First-principles data

single oxygen vacancy near the interface between (100)-oriented orthorhombic Hf0.5Zr0.5O2 and the amorphous Al2O3 beneath it, o-Hf0.5Zr0.5O2, 4.6 Å from interface 2, 1×Hf + 2×Zr coordination
functional: DFT-HSE06
remark: one site in one model; a metastable level; this method missed its lab check
(0/-1) charge transition level above the VBM of orthorhombic Hf0.5Zr0.5O2: 5.21 eV
(0/-1) thermodynamic charge transition level referenced to the conduction-band minimum of orthorhombic Hf0.5Zr0.5O2, positive downward: 0.36 eV
0/-1 trap level above the valence band edge of amorphous Al2O3: 4.64 eV
Ec − E(0/-1), amorphous Al2O3: 0.80 eV
(-1/-2) charge transition level above the VBM of orthorhombic Hf0.5Zr0.5O2: 5.06 eV
(-1/-2) thermodynamic charge transition level referenced to the conduction-band minimum of orthorhombic Hf0.5Zr0.5O2, positive downward: 0.50 eV

V_O carrying 2 extra H atoms near the amorphous SiO2/orthorhombic Hf0.5Zr0.5O2(100) interface, within orthorhombic-phase Hf0.5Zr0.5O2 at a distance of 1.8 Å from interface 1
functional: TASK
remark: one site in one model; a metastable level in HSE06; a nearby site is lower; a lower state of another sort isn't counted; the same calculation in HSE06 missed its lab check
(+2/+1) charge transition level above the VBM of orthorhombic Hf0.5Zr0.5O2: 4.23 eV